Computed values

* BaPtCd3 (I4mm): BLYP elastic constant C33 67.79 GPa, elastic constant C44 21.18 GPa, polycrystalline Poisson's ratio ν (Hill average) 0.338, polycrystalline longitudinal sound velocity 3.058 km/s, transverse sound velocity vt of the polycrystalline aggregate 1.513 km/s, Debye temperature from elastic constants 167.3 K